crystal  space group  system  method  remark  result  experiment
orthorhombic ordered Ta0.5Nb0.5O2  Cmmm, #65  -  r2SCAN meta-GGA  -  energy of formation -2.78 eV/atom  -
BaPbAl4O8  Pm  -  DD-RSH-CAM with spin-orbit coupling  -  theoretical band gap 6.53 eV  -
β1-trinickel silicide  -  -  r2SCAN meta-GGA  -  shear modulus 117 GPa; Young's modulus 303 GPa  Young's modulus = 139.3 GPa
W4Fe5B6  P4/mbm  -  r2SCAN meta-GGA  -  density 11.92 g/cm³; energy above competing phases 11 meV/atom; cohesive energy 6.48 eV/atom; states at Fermi level 0.31 per eV per atom  -
tetragonal Cu2GaBS4  I-4, #82  -  HSE06 hybrid DFT  -  theoretical band gap 3.08 eV  -
tetragonal ScZr4Os5  P4/m, #83  (310) surface plane  r2SCAN meta-GGA  -  work function 4.32 eV  -
Li2AcAlS4  P3121  -  r2SCAN meta-GGA  -  net moment 0.00 μB/atom  -
trigonal Na3VMn6Ga2As8  P-3m1, #164  -  r2SCAN meta-GGA  -  net moment 0.00 μB/atom  -
tetragonal Tl2In2Ga2Te9  P-4, #81  temperature: 600, bands: hse06, carriers: electrons, doping: 19  strained cells' stresses (r2SCAN)  -  longitudinal modulus, as AMSET was given it 37 GPa  -
rhombohedral Cu5Co3GaAlO10  R3m, #160  -  r2SCAN+U  -  volume 10.1 Å³/atom  -
orthorhombic VCoGa2  Pnma, #62  -  r2SCAN, harmonic  -  lowest optical phonon at Γ (negative if imaginary) by r2SCAN 61 cm⁻¹; highest phonon at Γ without the LO shift by r2SCAN 310 cm⁻¹; lowest phonon among the waves that double the cell (negative if imaginary) by r2SCAN 50 cm⁻¹; most imaginary phonon (negative, or 0 if there is none) by r2SCAN 0 cm⁻¹; top of the phonon spectrum by r2SCAN 310 cm⁻¹; mean phonon frequency by r2SCAN 181 cm⁻¹  -
monoclinic La3TaV2O9  P2_1/c, #14  gap: own, wavelength: 589, thickness: 50  r2SCAN+U with independent particles and r2SCAN+U's gap  -  spread of the onset of absorption between polarisations 0.02 eV; absorption coefficient at 589 nm 26.99 per μm; limiting solar efficiency of a film 50 nm thick 17.3 %; electronic permittivity by independent particles 6.11  -
monoclinic Cu5MgGe2O8  C2/m, #12  -  r2SCAN meta-GGA  the magnetic order is undecided  largest atomic moment 0.65 μB; magnetisation 0.07 T; lead of parallel spins over the best other order -1 meV per magnetic atom  -
half-Heusler LuNiSb  -  -  phonons at Γ and the response to a field (r2SCAN)  -  static permittivity, as AMSET was given it 19.7; polar phonon's effective energy 25 meV  -
monoclinic Be2SiS4  P2_1, #4  -  r2SCAN+rVV10  -  net moment 0.00 μB/atom  -
Pa3Rh3Sb4  Imm2  -  r2SCAN meta-GGA  -  energy of formation -0.56 eV/atom  -